According to r²SCAN with spin–orbit coupling, La2Si2O7 [C2/m] has a bandgap (r2SCAN, SOC included) of 5.09 eV. According to r2SCAN, Ba6Ag3Ge5 [Cm, no. 8] has an avg. Bader charge (Ba) of 1.18 e, an avg. Bader charge (Ag) of -0.52 e and an avg. Bader charge (Ge) of -1.11 e. At the r2SCAN level, Ca3Pt3Zn [Cmcm, no. 63] shows a K_0 of 78 GPa. At the r²SCAN shifted to the HSE06 gap level, AmSiBO5 [P3_1, no. 144] shows a direct optical absorption onset E_onset at 1 μm⁻¹ of 3.45 eV, a theoretical absorption onset relative to the band gap of 0.02 eV, a direct optical absorption onset E_onset at 10 μm⁻¹ of 3.51 eV, a coefficient of direct absorption for 589 nm light of 0.00 per μm and an ideal solar cell efficiency η (thickness L = 0.5 μm, direct absorption) of 1.4 %. At the r2SCAN level, Hf6C3O2N [C2/m, no. 12] shows a DOS at the Fermi level of 0.23 per eV per atom. According to r2SCAN, HfNb [P4/nmm, no. 129] has a mean Bader basin volume V_Bader of Hf of 20.1 Å^3 and a mean Bader basin volume V_Bader of Nb of 20.1 Å^3. According to r2SCAN, ScHfPd2Al4 [Amm2, no. 38] has a formation enthalpy of -0.76 eV/atom. According to r²SCAN+U, KNiAsF6 [P3, no. 143] has a mean Bader basin volume V_Bader of K of 20.3 Å^3, a mean Bader basin volume V_Bader of Ni of 9.4 Å^3, a mean Bader basin volume V_Bader of As of 12.9 Å^3 and a mean Bader basin volume V_Bader of F of 15.6 Å^3. At the r²SCAN shifted to the HSE06 gap level, Cu4(PO4)3 [P-1, no. 2] shows a static index of refraction (electronic only) of 2.23, a clamped-ion dielectric permittivity ε(∞) of 4.98, a n(589 nm) of 2.11, a birefringence in the long-wavelength limit of 0.607, a birefringence at 589 nm of 0.659 and a direct optical absorption onset E_onset at 1 μm⁻¹ of 1.52 eV. At the r2SCAN level, HfNbSi2 [Pmc2_1, no. 26] shows an optical dielectric constant (real part, 633 nm) of -0.19 and an ε″(633 nm) of 19. At the r2SCAN level, NiAl2 [I4/mmm, no. 139] shows a wavelength of the dip in R(λ) of 480 nm and a reflectance at the local minimum of the reflection spectrum of 32 %. According to r2SCAN, AgSn [P63/mmc] has a nearest-neighbour Ag–Ag distance of 2.79 Å and a NN Ag–Sn separation of 2.89 Å.